Calculated properties

Within PBE0-D3(BJ)//ωB97X-D3(BJ), the reaction SiHFI(g) + e⁻ → SiFI⁺(g) + H⁻(g) + e⁻ (remark: not checked against measurements) is found to have a 0 K thermochemical threshold energy of 10.75 eV.